DFT results

According to LDA, Al2RhRu3Ti2 (#123) has a formation energy of -0.86 eV atom⁻¹.

At the HSE06 level, Hg2MgS4Zn (#160) shows a formation energy of -0.74 eV atom⁻¹.

At the PET-MAD-S 1.6 (machine-learned potential) level, BaBiFMg (#129) shows a formation energy of -2.13 eV atom⁻¹.

At the r²SCAN level, ScTaAg (P4/nmm) shows a formation energy of -0.10 eV atom⁻¹.

At the LAK level, AsBi3Pb2Zn2 (#5) (remark: doubtful: it includes the strain energy of another functional's geometry) shows a formation energy of 0.02 eV atom⁻¹.

According to HSE06, Ti4S7Te (R3m) has a formation energy of -1.36 eV atom⁻¹.

According to r2SCAN+SOC, HfMoN4Zr2 (#156) has a formation energy of -1.40 eV atom⁻¹.

At the PBEsol level, AgF6P (#225) shows a formation energy of -2.23 eV atom⁻¹.

At the r²SCAN level, Bi2In2O3S3 (#1) shows a formation energy of -0.94 eV atom⁻¹.

At the PET-MAD-S 1.6 (machine-learned potential) level, CGe9Si2 (#156) shows a formation energy of 0.24 eV atom⁻¹.

At the OFR2 level, Ge2LaPtSi (#107) shows a formation energy of -0.81 eV atom⁻¹.

At the mBEEF level, Ba2GeO4 (#40) shows a formation energy of -2.75 eV atom⁻¹.